First-principles data

With r2SCAN+rVV10//rev-vdW-DF2, we obtain for CHOH adsorbed on Ru(0001) precovered with 2.9 CH2CHCH2 per nm² (1.02 nm² cell) (remark: the same calculation in rev-vdW-DF2 missed its lab check on clean surfaces; an adsorbed state may be short-lived) a formation energy w.r.t. CH4(g) + H2O(g) + H2(g) of 1.49 eV and a weakening of adsorption relative to the clean surface (positive if weaker) of 0.29 eV.